Computed values

PET-OMat-S (machine-learned potential) run on Mo₂PtSi₂ (C2/m, monoclinic) finished: enthalpy of formation = -0.31 eV atom⁻¹
r2SCAN run on Al₂Ru (I4/mmm, tetragonal) finished: enthalpy of formation = -0.75 eV atom⁻¹
r2SCAN run on Ga₄Ta₃ (Immm, orthorhombic) (remark: doubtful: it includes the strain energy of another functional's geometry) finished: enthalpy of formation = -0.09 eV atom⁻¹
LDA run on MnC4N6 (P42/mnm) (remark: not the ground state; doubtful: it includes the strain energy of another functional's geometry) finished: enthalpy of formation = 0.27 eV atom⁻¹
HSE06 run on GaAl4Sb5 (I-4m2) finished: enthalpy of formation = -0.28 eV atom⁻¹
PBEsol run on Hf3TaBi2As2 (P3m1) finished: enthalpy of formation = -0.48 eV atom⁻¹
SevenNet-0 (machine-learned potential) run on GaAlSn₆N₂ (Amm2, orthorhombic) (remark: doubtful: it relaxed to a cell whose proportions differ from the given one's by over 8%) finished: enthalpy of formation = 0.31 eV atom⁻¹
HSE06 run on Ga₃PtY₄ (Imm2, orthorhombic) finished: enthalpy of formation = -0.92 eV atom⁻¹
LDA run on TiNiCoTa (F4̄3m, cubic) (remark: doubtful) finished: enthalpy of formation = -0.26 eV atom⁻¹
PBEsol run on Cu₄NiS₅ (I4̄, tetragonal) finished: enthalpy of formation = -0.26 eV atom⁻¹
PET-OMat-S (machine-learned potential) run on Ni5Ga3 (Cmmm) finished: enthalpy of formation = -0.37 eV atom⁻¹
PBEsol run on Ni₂PtCoSi₄ (Pmm2, orthorhombic) finished: enthalpy of formation = -0.57 eV atom⁻¹
PBEsol run on HgPbMg2Te4 (C2/m) finished: enthalpy of formation = -0.48 eV atom⁻¹
revTPSS run on PdMoTi₂ (P4/mmm, tetragonal) finished: enthalpy of formation = -0.42 eV atom⁻¹
r2SCAN run on TaK₃SeTe₃ (Cmc2₁, orthorhombic), ordered, space group Cm, 39% unlike pairs finished: enthalpy of formation = -1.06 eV atom⁻¹
PET-MAD-S 1.6 (machine-learned potential) run on AlAgMg₂S₄ (Aem2, orthorhombic) finished: enthalpy of formation = -1.28 eV atom⁻¹
r2SCAN run on Cu₂SrBaS₂F₂ (P4mm, tetragonal) finished: enthalpy of formation = -2.31 eV atom⁻¹
HSE06 run on Y2Ni3InGe4 (P-4m2) finished: enthalpy of formation = -0.65 eV atom⁻¹
LAK run on CrSrF₄ (I4/mcm, tetragonal), ferromagnetic configuration (remark: doubtful: it includes the strain energy of another functional's geometry) finished: enthalpy of formation = -3.65 eV atom⁻¹
GAM run on Co₂PtGe₂ (P4/mbm, tetragonal) finished: enthalpy of formation = -0.27 eV atom⁻¹
r2SCAN+D3(BJ) run on PtHf₃S₈ (P3̄m1, trigonal) finished: enthalpy of formation = -1.55 eV atom⁻¹
PET-OMAD-S (machine-learned potential) run on PtPd₂Y₃Li₃Si₃ (Cc, monoclinic) finished: enthalpy of formation = -0.75 eV atom⁻¹
PET-MAD-S 1.6 (machine-learned potential) run on NaLuRhSb (P-43m) finished: enthalpy of formation = -0.53 eV atom⁻¹
r2SCAN run on ZnBH₅ (C2/c, monoclinic) finished: enthalpy of formation = 0.02 eV atom⁻¹